First-principles data

Formula  Case  Method  Bond order (Mayer) of the additional F···Al bonding interaction between the reactants  Hirshfeld partial charge summed over the first reactant's atoms [e]
product complex for the gas-phase ligand-exchange reaction NbF5 + AlH3 → NbHF4 + AlH2F  singlet spin state  ωB97X-D3(BJ)  0.70  -0.21